DFT results

r²SCAN run on zirconium silicide (ZrSi₂) (Cmcm), La replacing Si, lowest-energy inequivalent site (remark: not checked against measurements) finished: heat of solution of lanthanum (references: bulk La and bulk Si) = 3.46 eV
rev-vdW-DF2 on r2SCAN+rVV10 geometries run on ZrSiO₄ (amorphous), one N2 molecule, most stable location in one simulation box, center-to-nearest-atom distance in undisturbed glass: 2.61 Å, shortest contact: N···O 2.65 Å (remark: not checked against measurements; a learned potential made the glass) finished: gas insertion energy E_ins (w.r.t. the free gas, negative for binding) = -0.09 eV
PBEsol on r2SCAN geometries run on Cu-Al compound CuAl₂ (I4/mcm), Os replacing Al, element-rich limits at μ_i = μ_i(pure element) or where a vacancy formation energy reaches zero, other compounds neglected (remark: not checked against measurements) finished: dissolution energy of Os from bulk Os (Cu-rich) = 0.57 eV, dissolution energy of Os from bulk Os (Al-rich) = 0.83 eV
RPBE on r2SCAN geometries run on tungsten silicide (WSi₂) (I4/mmm), vanadium replacing W, element-rich limits at μ_i = μ_i(pure element) or where a vacancy formation energy reaches zero, other compounds neglected (remark: not checked against measurements; may not be converged with the cell's size) finished: dissolution energy of V from bulk V (W-rich) = -0.47 eV, dissolution energy of V from bulk V (Si-rich) = -1.38 eV